hybrid DFT (HSE06) run on VNbO4 in P2/c, No. 13 finished: shortest distance between two atoms = 1.884 Å
hybrid DFT (HSE06) run on NaVF4 in P2_1/c, No. 14 finished: shortest distance between two atoms = 1.864 Å
DFT (r2SCAN) run on MnTi2S4 in C2/m, No. 12 (remark: doubtful) finished: shortest distance between two atoms = 2.422 Å
DFT (PBEsol) run on HgGeSe in P21/m finished: shortest distance between two atoms = 2.589 Å
DFT (PBEsol) run on TeSe5 in C2 finished: shortest distance between two atoms = 2.439 Å
hybrid DFT (HSE06) run on La2AgP2O in C2/m finished: shortest distance between two atoms = 2.211 Å
DFT (r2SCAN) run on Tl2HSBr in P21/m finished: shortest distance between two atoms = 1.348 Å
DFT (r2SCAN) run on Ge2SbTe4 in C2/m, No. 12 finished: shortest distance between two atoms = 2.832 Å
DFT (r2SCAN) run on Fe2Pt4Ni3 in C2/m finished: shortest distance between two atoms = 2.537 Å
DFT (r2SCAN) run on Ca2RhGeSn in C2/m finished: shortest distance between two atoms = 2.452 Å
DFT (r2SCAN) run on Mg2Ir3Zn6 in C2/m, No. 12 finished: shortest distance between two atoms = 2.573 Å
DFT (PBEsol) run on ZrTiO4 in P2/c, No. 13 finished: shortest distance between two atoms = 1.848 Å
DFT (r2SCAN) run on La4BBrCl4 in C2/m, No. 12 finished: shortest distance between two atoms = 2.675 Å
DFT (r2SCAN) run on V5Al2 in C2/m, No. 12 finished: shortest distance between two atoms = 2.496 Å
DFT (r2SCAN) run on La6Co2N in C2/m finished: shortest distance between two atoms = 2.344 Å
DFT (r2SCAN) run on TiGeO4 in P2_1/c, No. 14 finished: shortest distance between two atoms = 1.876 Å
DFT (r2SCAN) run on Y2CrMoCSi2 in Cm, No. 8 finished: shortest distance between two atoms = 1.868 Å
DFT (r2SCAN) run on VCr8 (100) surface in I4/mmm, No. 139, 17.0-Å-thick slab (remark: doubtful: a missing or small moment may come from starting with too little spin, or none) finished: shortest distance between two atoms = 2.231 Å
DFT (r2SCAN) run on PtNi6Zn2 in C2/m, No. 12 finished: shortest distance between two atoms = 2.414 Å
DFT (r2SCAN) run on Ta3V2C5 in C2/m, No. 12 finished: shortest distance between two atoms = 2.074 Å
DFT (r2SCAN) run on Ta4W3 in Cm, No. 8 finished: shortest distance between two atoms = 2.739 Å
DFT (r2SCAN) run on MnAuO3 in P2_1/m, No. 11 (remark: not the ground state) finished: shortest distance between two atoms = 1.914 Å
DFT (r2SCAN) run on RhSnTe in P21/c finished: shortest distance between two atoms = 2.608 Å
DFT (r2SCAN) run on Au7Ag2In2 in C2/m finished: shortest distance between two atoms = 2.732 Å
DFT (PBEsol) run on Y2PbTe4 in C2/m finished: shortest distance between two atoms = 3.005 Å
hybrid DFT (HSE06) run on Rb2LiTiCl6 (10-10) surface in P-3m1, No. 164, 12.1-Å-thick slab (remark: doubtful: the cells may differ in a second way, such as a distortion that only some of them made, so their differences needn't come from the stated change) finished: shortest distance between two atoms = 2.389 Å
DFT (r2SCAN) run on Fe2Pd6Ag in C2/m, No. 12 finished: shortest distance between two atoms = 2.534 Å
DFT (PBEsol) run on CaAuBiSe3 in P21/m finished: shortest distance between two atoms = 2.643 Å
hybrid DFT (HSE06) run on Ba2MgB2S6 in C2/m finished: shortest distance between two atoms = 1.800 Å
DFT (r2SCAN) run on Mn2Fe in C2/c finished: shortest distance between two atoms = 2.339 Å
hybrid DFT (HSE06) run on Y2OS2 in P2_1/c, No. 14 finished: shortest distance between two atoms = 2.242 Å
DFT (PBEsol) run on Al6PAs5 in Cm, No. 8 finished: shortest distance between two atoms = 2.387 Å